SrMo0.1W0.9O4 [I41/a, tetragonal], random solid solution
functional: r2SCAN
volume: 15 Å³/atom

Hf0.75Nb0.25B2 [P6/mmm, hexagonal], random solid solution
functional: r2SCAN
volume: 10 Å³/atom

Dy0.833Y2.167Co2Ge4 [C2/m, monoclinic], random solid solution
functional: r2SCAN
volume: 19 Å³/atom

Ca2Ge0.625Si0.375O4 [Pnma, orthorhombic], random solid solution
functional: r2SCAN
volume: 14 Å³/atom